Task: estimate the r2SCAN result for a Ga atom (neighbours O at 1.86, 1.89, 1.89 and 1.92 Å; H at 1.80 Å; nearest metal Zn at 2.97 Å; 1.8 Å from the defect) at interstitial H (charge -1; as H on metal; nearest metals Ga at 1.8 Å, Zn at 1.8 Å, Zn at 2.0 Å, Ga at 2.7 Å and In at 3.5 Å) in a-InGaZnO4 (cooling rate 270 K/ps) (remark: not checked against measurements; a learned potential made the glass; usually not the lowest form at this charge; without the cell's charged background, about 0.2 eV higher per unit of positive charge; with the core hole its sign may differ).
Answer: initial-state ΔBE(Ga 1s) vs. the Ga mean in the defect-free film -0.17 eV and initial-state chemical shift of the Ga 1s XPS binding energy from the same atom's defect-free value -0.26 eV

Task: estimate the r2SCAN result for a Ga atom (bonded to 5 O; 3.54 Å from the defect) at an O vacancy (charge +2; the missing O was bonded to 3 Ga; nearest metals Ga at 2.1 Å, Ga at 2.4 Å, Ga at 3.0 Å, Ga at 3.2 Å and Ga at 3.5 Å) in Ga2O3 in the amorphous phase (remark: not checked against measurements; a learned potential made the glass; the structure isn't a minimum in HSE06; includes a lasting rearrangement of the glass; without the cell's charged background, about 0.2 eV higher per unit of positive charge; with the core hole its sign may differ).
Answer: initial-state ΔBE(Ga 1s) vs. the Ga mean in the defect-free film 0.26 eV and initial-state chemical shift of the Ga 1s XPS binding energy from the same atom's defect-free value -0.04 eV